Cd3ZnTe2Se2 in #35 | DFT (PBEsol) | effective mass of electrons 0.06 m0
spinel ZnSc2O4 | DFT-LDA | effective mass of electrons 0.45 m0
NbVO5 in #8, -1.2% biaxial strain in the (001) plane | DFT (PBEsol) | effective mass of electrons 1.35 m0
Ga5In3N8 in #156 | r2SCAN meta-GGA | effective mass of electrons 0.11 m0
ScYO3 in R3c | DFT (PBEsol) (remark: doubtful) | effective mass of electrons 1.08 m0
Mg3ScGaO6 in #160 | DFT (PBE) | effective mass of electrons 0.48 m0
LiPF6 in R-3, +3% biaxial strain in the (0001) plane, other dimensions held | DFT (PBEsol) | effective mass of electrons 0.81 m0
KBiZr2O6 in #12, +1.5% biaxial strain in the (010) plane, other dimensions held | DFT (PBE) | effective mass of electrons 1.28 m0